Computed values

| Formula | Space group | Functional | Calculated G₀W₀ quasiparticle gap (excitonic effects neglected) [eV] |
|---|---|---|---|
| Sr2GaTaO6 | I4/m | G0W0 from r2SCAN, before the exciton | 6.36 |